First-principles data

LAK on r2SCAN geometries gives an O atom (bonded to 2 In and 1 Ga; to 3 In and 1 Ga without the defect; 2.45 Å from the defect) at an O vacancy holding one H (charge +1; as H on metal; the missing O was bonded to 2 In and 2 Ga; nearest metals Ga at 1.9 Å, In at 2.1 Å, In at 2.3 Å, Ga at 2.5 Å and Ga at 3.7 Å) in amorphous InGaO_x (In/Ga = 1/2) (remark: such values missed their lab check; a learned potential made the glass; the structure isn't a minimum in HSE06) an oxygen-17 quadrupolar coupling C_Q of 3.81 MHz. LAK on r2SCAN geometries predicts that an O atom (bonded to 2 Ga and 1 Zn; 3.26 Å from the defect) at an O vacancy (charge +2; the missing O was bonded to 1 In and 2 Ga; nearest metals Ga at 2.0 Å, In at 2.4 Å, Ga at 3.0 Å, Ga at 3.1 Å and Ga at 3.2 Å) in amorphous InGaZnO_x (In/Ga/Zn molar ratio 1/2/1) (remark: such values missed their lab check; a learned potential made the glass) has an oxygen-17 quadrupolar coupling C_Q of -4.53 MHz. HSE06 on r2SCAN geometries predicts that an O atom (bonded to 2 In and 1 Ga at 1.85 to 2.25 Å) in amorphous In-Ga-Zn oxide (In:Ga:Zn = 2:1:2) (defect-free, quenched sample 7) (remark: such values missed their lab check; a learned potential made the glass) has an oxygen-17 quadrupolar coupling C_Q of 4.83 MHz. HSE06 on r2SCAN geometries gives an O atom (bonded to 1 In and 3 Zn; 3.85 Å from the defect) at an O vacancy holding one H (charge -1; as H on metal; the missing O was bonded to 2 In and 2 Zn; nearest metals In at 1.9 Å, Zn at 2.1 Å, Zn at 2.1 Å, In at 2.2 Å and Zn at 3.5 Å) in amorphous InZnO_x (In/Zn = 1/2) (remark: such values missed their lab check; a learned potential made the glass; it may ionize in a larger cell; metals trap two of the electrons, and in HSE06 such forms are almost never as stable as charge +1) an oxygen-17 quadrupolar coupling C_Q of -0.94 MHz. LAK on r2SCAN geometries gives an O atom (bonded to 3 Ga; 3.42 Å from the defect) at interstitial H (charge -1; as a hydroxyl; nearest metals Ga at 2.4 Å, Ga at 2.4 Å, Ga at 2.5 Å, Ga at 3.0 Å and Ga at 3.2 Å) in am-Ga₂O₃ (remark: such values missed their lab check; a learned potential made the glass; metals trap two of the electrons) an oxygen-17 quadrupolar coupling C_Q of 4.77 MHz. HSE06 on r2SCAN geometries gives an O atom (bonded to 4 In; 2.71 Å from the defect) at an O vacancy with one H 2.9 Å away (charge -1; as H on metal; the missing O was bonded to 2 In, 1 Ga and 1 Zn; the metals nearest to the vacant site are Ga at 1.4 Å, In at 2.0 Å, In at 2.2 Å, Zn at 2.4 Å and Ga at 3.2 Å) in amorphous InGaZnO_x (In/Ga/Zn molar ratio 3/1/1) (remark: such values missed their lab check; a learned potential made the glass; the structure isn't a minimum in HSE06; it may ionize in a larger cell; metals trap two of the electrons, and in HSE06 such forms are almost never as stable as charge +1; the sign means little, as η is near 1) an oxygen-17 quadrupolar coupling C_Q of -1.95 MHz. LAK on r2SCAN geometries gives an O atom (bonded to 1 In and 3 Zn; 2.63 Å from the defect) at an O vacancy with one H 3.3 Å away (charge -1; as H on metal; the missing O was bonded to 3 In and 1 Zn; the metals nearest to the vacant site are In at 1.8 Å, In at 1.9 Å, In at 2.0 Å, In at 3.4 Å and In at 3.5 Å) in amorphous InZnO_x (In/Zn = 2/1) (remark: such values missed their lab check; a learned potential made the glass; metals trap two of the electrons, and in HSE06 such forms are almost never as stable as charge +1) an oxygen-17 quadrupolar coupling C_Q of 1.51 MHz. r2SCAN gives an O atom (bonded to 1 Ga and 3 Zn at 1.88 to 2.06 Å) in amorphous GaZnO_x (Ga/Zn = 1/2) (sample 6, generated by quenching, no defect introduced) (remark: such values missed their lab check; a learned potential made the glass) an oxygen-17 quadrupolar coupling C_Q of -2.03 MHz and a quadrupolar asymmetry parameter η_Q of 0.61. r2SCAN gives an O atom (bonded to 1 In and 3 Zn; 3.57 Å from the defect) at interstitial H (charge +1; as a hydroxyl; nearest metals Zn at 2.2 Å, Zn at 2.3 Å, Zn at 2.5 Å, Zn at 2.7 Å and Zn at 2.7 Å) in amorphous In-Zn oxide (In:Zn = 1:3) (remark: such values missed their lab check; a learned potential made the glass) an oxygen-17 quadrupolar coupling C_Q of 0.79 MHz and a quadrupolar asymmetry parameter η_Q of 0.24. HSE06 on r2SCAN geometries predicts that an O atom (neighbours Ga at 1.77 Å (which has 4 O), Ga at 1.85 Å (3 O), Zn at 2.20 Å (5 O); 3.14 Å from the defect) at an O vacancy (charge 0; the missing O was bonded to 2 Ga and 2 Zn; nearest metals Ga at 1.6 Å, Ga at 1.8 Å, Zn at 2.5 Å, Zn at 2.6 Å and Zn at 2.8 Å) in amorphous GaZnO_x (Ga/Zn = 2/1) (remark: such values missed their lab check; a learned potential made the glass) has an oxygen-17 quadrupolar coupling C_Q of -5.94 MHz and a quadrupolar asymmetry parameter η_Q of 0.43. HSE06 on r2SCAN geometries gives an O atom (bonded to 4 In; 2.50 Å from the defect) at interstitial H (charge -1; as H on metal; nearest metals In at 1.8 Å, In at 2.0 Å, In at 3.1 Å, In at 3.2 Å and In at 3.2 Å) in am-In₂O₃ (remark: such values missed their lab check; a learned potential made the glass; usually not the lowest form at this charge) an oxygen-17 quadrupolar coupling C_Q of 2.02 MHz. HSE06 on r2SCAN geometries predicts that an O atom (bonded to 1 Ga and 2 Zn at 1.80 to 1.91 Å) in amorphous InGaZnO_x (In/Ga/Zn molar ratio 2/3/1) (sample 4, generated by quenching, no defect introduced) (remark: such values missed their lab check; a learned potential made the glass) has an oxygen-17 quadrupolar coupling C_Q of 4.90 MHz. r2SCAN gives an O atom (bonded to 1 Ga and 2 Zn; to 1 Ga and 3 Zn without the defect; 2.84 Å from the defect) at an O vacancy holding two H (charge +2; as one H on metal and a hydroxyl; the missing O was bonded to 2 Ga and 1 Zn; nearest metals Ga at 1.8 Å, Zn at 2.2 Å, Ga at 2.9 Å, Zn at 3.1 Å and Ga at 3.2 Å) in amorphous GaZnO_x (Ga/Zn = 1/1) (remark: such values missed their lab check; a learned potential made the glass) an oxygen-17 quadrupolar coupling C_Q of 5.00 MHz and a quadrupolar asymmetry parameter η_Q of 0.84. r2SCAN predicts that an O atom (bonded to 3 In and 1 Zn; 3.53 Å from the defect) at interstitial H (charge -1; as a hydroxyl; nearest metals In at 2.3 Å, Zn at 2.4 Å, In at 2.5 Å, In at 2.7 Å and In at 2.9 Å) in amorphous In-Ga-Zn oxide (In:Ga:Zn = 10:1:1) (remark: such values missed their lab check; a learned potential made the glass; it may ionize in a larger cell; metals trap two of the electrons, and in HSE06 such forms are almost never as stable as charge +1; includes a lasting rearrangement of the glass) has an oxygen-17 quadrupolar coupling C_Q of -3.00 MHz and a quadrupolar asymmetry parameter η_Q of 0.89. LAK on r2SCAN geometries predicts that an O atom (bonded to 1 In and 2 Ga; to 2 In and 2 Ga without the defect; 3.06 Å from the defect) at interstitial H (charge +1; as a hydroxyl; nearest metals In at 2.5 Å, Ga at 2.7 Å, In at 2.7 Å, In at 2.8 Å and Ga at 2.9 Å) in amorphous InGaO_x (In/Ga = 1/1) (remark: such values missed their lab check; a learned potential made the glass) has an oxygen-17 quadrupolar coupling C_Q of 3.16 MHz. r2SCAN gives an O atom (bonded to 3 In and 1 Zn; 3.08 Å from the defect) at an O vacancy (charge +2; the missing O was bonded to 4 In; nearest metals In at 2.3 Å, In at 2.4 Å, In at 2.4 Å, Zn at 2.8 Å and In at 3.3 Å) in amorphous InGaZnO_x (In/Ga/Zn molar ratio 1/1/2) (remark: such values missed their lab check; a learned potential made the glass; includes a lasting rearrangement of the glass) an oxygen-17 quadrupolar coupling C_Q of 2.81 MHz and a quadrupolar asymmetry parameter η_Q of 0.41. r2SCAN gives an O atom (bonded to 3 In and 1 Ga; 3.84 Å from the defect) at interstitial H (charge +1; as a hydroxyl; nearest metals Ga at 2.4 Å, Zn at 2.5 Å, Ga at 3.2 Å, Ga at 3.3 Å and In at 3.4 Å) in amorphous phase of InGaZnO₄ (270 K/ps quench) (remark: such values missed their lab check; a learned potential made the glass) an oxygen-17 quadrupolar coupling C_Q of -2.20 MHz and a quadrupolar asymmetry parameter η_Q of 0.65. LAK on r2SCAN geometries gives an O atom (neighbours Zn at 1.87 Å (which has 3 O), Zn at 1.98 Å (4 O), Zn at 2.04 Å (4 O), Zn at 2.07 Å (5 O); 2.93 Å from the defect) at an O vacancy (charge +2; the missing O was bonded to 2 Ga and 1 Zn; nearest metals Ga at 1.4 Å, Zn at 2.2 Å, Ga at 2.5 Å, Zn at 2.7 Å and Zn at 2.8 Å) in amorphous InGaZnO_x (In/Ga/Zn molar ratio 2/1/3) (remark: such values missed their lab check; a learned potential made the glass; includes a lasting rearrangement of the glass) an oxygen-17 quadrupolar coupling C_Q of 1.11 MHz and a quadrupolar asymmetry parameter η_Q of 0.35. HSE06 on r2SCAN geometries gives an O atom (neighbours In at 2.05 Å (which has 5 O), In at 2.09 Å (6 O), In at 2.19 Å (6 O); 2.94 Å from the defect) at an O vacancy (charge 0; the missing O was bonded to 1 In, 2 Ga and 1 Zn; nearest metals Ga at 1.6 Å, Ga at 1.6 Å, In at 2.2 Å, Zn at 2.4 Å and In at 3.7 Å) in amorphous InGaZnO_x (In/Ga/Zn molar ratio 2/1/1) (remark: such values missed their lab check; a learned potential made the glass) an oxygen-17 quadrupolar coupling C_Q of 3.81 MHz and a quadrupolar asymmetry parameter η_Q of 0.78. LAK on r2SCAN geometries gives an O atom (bonded to 4 In; 3.40 Å from the defect) at an O vacancy holding one H (charge -1; as H on metal; the missing O was bonded to 4 In; nearest metals In at 2.1 Å, In at 2.2 Å, In at 2.3 Å, In at 2.4 Å and Ga at 2.7 Å) in amorphous InGaO_x (In/Ga = 2/1) (remark: such values missed their lab check; a learned potential made the glass; it may ionize in a larger cell; metals trap two of the electrons, and in HSE06 such forms are almost never as stable as charge +1) an oxygen-17 quadrupolar coupling C_Q of 1.92 MHz. r2SCAN gives an O atom (bonded to 3 Ga; 2.59 Å from the defect) at interstitial H (charge -1; as a hydroxyl; nearest metals Zn at 2.4 Å, Ga at 2.4 Å, Ga at 2.4 Å, Ga at 2.5 Å and Ga at 2.7 Å) in amorphous InGaZnO_x (In/Ga/Zn molar ratio 1/4/1) (remark: such values missed their lab check; a learned potential made the glass; metals trap two of the electrons, and in HSE06 such forms are almost never as stable as charge +1; includes a lasting rearrangement of the glass) an oxygen-17 quadrupolar coupling C_Q of 6.86 MHz and a quadrupolar asymmetry parameter η_Q of 0.47. HSE06 on r2SCAN geometries predicts that an O atom (neighbours Ga at 1.83 Å (which has 4 O), Ga at 1.95 Å (5 O), In at 2.07 Å (4 O); 2.74 Å from the defect) at an O vacancy (charge +2; the missing O was bonded to 1 In and 2 Ga; nearest metals Ga at 2.2 Å, Ga at 2.4 Å, Ga at 2.8 Å, Ga at 2.8 Å and In at 2.9 Å) in amorphous InGaO_x (In/Ga = 1/5) (remark: such values missed their lab check; a learned potential made the glass) has an oxygen-17 quadrupolar coupling C_Q of 6.17 MHz and a quadrupolar asymmetry parameter η_Q of 0.47. HSE06 on r2SCAN geometries predicts that an O atom (bonded to 2 Ga and 1 Zn at 1.84 to 2.02 Å) in amorphous GaZnO_x (Ga/Zn = 5/1) (sample 8, generated by quenching, no defect introduced) (remark: such values missed their lab check; a learned potential made the glass) has an oxygen-17 quadrupolar coupling C_Q of 5.15 MHz. HSE06 on r2SCAN geometries gives an O atom (bonded to 3 In and 1 Ga; 3.19 Å from the defect) at an O vacancy holding one H (charge -1; as H on metal; the missing O was bonded to 1 In, 1 Ga and 1 Zn; nearest metals Zn at 1.9 Å, Ga at 1.9 Å, In at 2.2 Å, Ga at 3.2 Å and In at 3.7 Å) in amorphous In-Ga-Zn oxide (In:Ga:Zn = 3:2:1) (remark: such values missed their lab check; a learned potential made the glass; metals trap two of the electrons, and in HSE06 such forms are almost never as stable as charge +1; the sign means little, as η is near 1) an oxygen-17 quadrupolar coupling C_Q of -3.17 MHz. HSE06 on r2SCAN geometries gives an O atom (bonded to 1 In and 2 Zn; 3.31 Å from the defect) at interstitial H (charge +1; as a hydroxyl; nearest metals Zn at 2.5 Å, Zn at 2.5 Å, Zn at 2.6 Å, Ga at 3.1 Å and In at 3.6 Å) in amorphous In-Ga-Zn oxide (In:Ga:Zn = 1:3:6) (remark: such values missed their lab check; a learned potential made the glass; includes a lasting rearrangement of the glass) an oxygen-17 quadrupolar coupling C_Q of 4.99 MHz. LAK on r2SCAN geometries predicts that an O atom (neighbours Zn at 1.99 Å (which has 4 O), Zn at 1.99 Å (3 O), Zn at 2.01 Å (4 O), In at 2.29 Å (6 O); 2.37 Å from the defect) at an O vacancy holding two H (charge 0; as two H on metals; the missing O was bonded to 4 Zn; nearest metals Zn at 1.9 Å, Zn at 1.9 Å, Zn at 1.9 Å, Zn at 2.2 Å and Ga at 3.5 Å) in amorphous In-Ga-Zn oxide (In:Ga:Zn = 5:1:6) (remark: such values missed their lab check; a learned potential made the glass) has an oxygen-17 quadrupolar coupling C_Q of -2.00 MHz and a quadrupolar asymmetry parameter η_Q of 0.46. LAK on r2SCAN geometries predicts that an O atom (bonded to 3 In and 1 Ga; 3.53 Å from the defect) at interstitial H (charge -1; as a hydroxyl; nearest metals Zn at 2.4 Å, In at 2.7 Å, In at 3.1 Å, Ga at 3.1 Å and Ga at 3.2 Å) in amorphous In-Ga-Zn oxide (In:Ga:Zn = 4:1:1) (remark: such values missed their lab check; a learned potential made the glass; it may ionize in a larger cell; metals trap two of the electrons, and in HSE06 such forms are almost never as stable as charge +1; includes a lasting rearrangement of the glass) has an oxygen-17 quadrupolar coupling C_Q of -2.40 MHz. LAK on r2SCAN geometries gives an O atom (bonded to 2 In and 2 Zn; 2.94 Å from the defect) at interstitial H (charge -1; as a hydroxyl; nearest metals Zn at 2.3 Å, Zn at 2.3 Å, Zn at 2.6 Å, In at 2.6 Å and In at 2.6 Å) in amorphous InZnO_x (In/Zn = 1/5) (remark: such values missed their lab check; a learned potential made the glass; metals trap two of the electrons, and in HSE06 such forms are almost never as stable as charge +1) an oxygen-17 quadrupolar coupling C_Q of 3.10 MHz. r2SCAN gives an O atom (bonded to 3 In and 1 Ga at 1.93 to 2.29 Å) in amorphous In-Ga oxide (In:Ga = 3:1) (defect-free, quenched sample 5) (remark: such values missed their lab check; a learned potential made the glass) an oxygen-17 quadrupolar coupling C_Q of 1.76 MHz and a quadrupolar asymmetry parameter η_Q of 0.27. r2SCAN gives an O atom (bonded to 1 Ga and 3 Zn; to 1 Ga and 2 Zn without the defect; 3.87 Å from the defect) at an O vacancy holding one H (charge +1; as H on metal; the missing O was bonded to 1 Ga and 3 Zn; nearest metals Ga at 1.8 Å, Zn at 2.1 Å, Zn at 2.6 Å, Zn at 2.8 Å and Ga at 3.2 Å) in amorphous GaZnO_x (Ga/Zn = 1/5) (remark: such values missed their lab check; a learned potential made the glass) an oxygen-17 quadrupolar coupling C_Q of 4.40 MHz and a quadrupolar asymmetry parameter η_Q of 0.34. LAK on r2SCAN geometries gives an O atom (bonded to 2 In and 1 Ga; 2.97 Å from the defect) at interstitial H (charge -1; as H on metal; nearest metals Zn at 1.7 Å, In at 1.9 Å, In at 2.2 Å, In at 2.8 Å and In at 3.2 Å) in amorphous InGaZnO_x (In/Ga/Zn molar ratio 3/1/2) (remark: such values missed their lab check; a learned potential made the glass; usually not the lowest form at this charge) an oxygen-17 quadrupolar coupling C_Q of 3.74 MHz.